Calculated properties

Task: estimate the HSE06 result for a Ga atom (bonded to 3 O at 1.87 to 1.96 Å and 1 Zn at 2.45 Å; 1.5 Å from the defect's centre; 0.5 Å into the amorphous InGaZnO4 from the interface) at an O vacancy (charge 0; 0.2 Å into the amorphous InGaZnO4 from the interface) in a stack of amorphous Al<sub>2</sub>O<sub>3</sub>/amorphous InGaZnO<sub>4</sub> heterostructure (remark: one small model of the interface).
Answer: ground-state intrinsic atomic orbital charge q<sub>IAO</sub> of Ga 0.43 e